First-principles data

hexagonal TiPtSi (P63mc), Ti_Si^0 center, 36-atom cell, from the pure elements / GGA-PBEsol / defect formation energy 2.10 eV
orthorhombic Y6AsPSb4 (Cmmm) / LDA / calculated band gap 0.00 eV
ZnAlInSiN4 (I-4) / HSE / energy of mixing from ZnAl2SiN4 and ZnIn2SiN4 in the I-42m structure -5.061 meV/atom
TaMoS3Te (P2/m), W substituting for Mo, 1 in 4 / rVV10 / substitution energy 0.33 eV
orthorhombic Pd3In2As(100) (Cmc21), 11.6 Å film / GGA-PBEsol (remark: doubtful: the cells may differ in a second way, such as a distortion that only some of them made, so their differences needn't come from the stated change) / distance between the film's outermost nuclei 10.04 Å
tetragonal ThCuAsO(100) (P4/nmm), 3.9 Å film / r²SCAN / electron affinity 3.65 eV
1T-stannic sulfide / r2SCAN+D3(BJ) / volume 23.0 Å³ per atom
rhombohedral PtPdAgB(11-20) (R3m), 4.6 Å film / r²SCAN / work function 4.64 eV
tetragonal Li2TlAsSe4 (I-42m) / HSE / calculated band gap 1.62 eV
Ag2HfCl6, Pb substituting for Ag in a sheet, 1 in 8 / PET-OMat-S+D3(BJ) (machine-learned potential) / substitution energy -0.65 eV
orthorhombic Mg3PtPd(001) (Cmcm), 9.1 Å film / optPBE-vdW (remark: doubtful: it includes the strain energy of another functional's geometry) / surface energy 1.09 J/m²
Tl4InBr5 (I4/m), (100) surface, 5.2 Å film / LDA (remark: doubtful: it includes the strain energy of another functional's geometry) / surface energy 0.19 J/m²
trigonal CaAg2S2(11-20) (P-3m1), 6.2 Å film / LDA / calculated band gap 0.89 eV
tetragonal LuCo2Ge2(100) (I4/mmm), 5.8 Å film / PBEsol+DMFT / largest lasting moment of a d shell in the paramagnet 0.342 μB / largest instantaneous moment of a d shell 1.420 μB / mass enhancement of the quasiparticles 1.448
tetragonal TaW2Mo3 (P4/mmm), Sn_Ta center, 1 in 4 / r2SCAN-L (remark: doubtful: it includes the strain energy of another functional's geometry) / substitution energy 1.31 eV
Y2TaBiO8 (I-4m2) / GGA-PBEsol / volume 15.0 Å³ per atom
Sr2PdNiAs4 (Amm2) / HSE / density of states within about 0.2 eV of the Fermi level 0.296 states/eV per atom
hexagonal In2Se (diindium selenide) (P63/mmc), Cd_In center, 1 in 16 / r²SCAN / density of states within about 0.4 eV of the Fermi level 0.207 states/eV per atom
monoclinic Hf3SnS8 (P2/m), La_Hf center (site 1 of 2), 1 in 6 / HSE06+D3(BJ) / calculated widest gap near the Fermi level 0.877 eV / calculated gap between filled and empty levels 0.000 eV
tetragonal Mg2Cd3Se2Te3 (I-4m2), Bi_Mg center, 1 in 6 / PBEsol+D3(BJ) (remark: doubtful: the moment doesn't fit the electron count, so bands are partly filled on this k-mesh) / net spin moment of the cell 0.872 μB / largest spin moment on one atom 0.188 μB
SrMgLaIn, slab model of the (110) surface, about 14 Å thick, with Cd for the outermost In / HSE / calculated band gap 0.00 eV
monoclinic Ga2Al3PSb4 (C2) / GGA-PBEsol (remark: doubtful: it relaxed to a cell whose proportions differ from the given one's by over 8%) / volume 27.1 Å³ per atom
monoclinic InGa3AlP5(010) (Cm), 3.9 Å film / r2SCAN+D4 / ionization potential 5.88 eV
VS (P-6m2), neutral V vacancy, 36-atom cell / HSE / density of states within about 0.4 eV of the Fermi level 0.500 states/eV per atom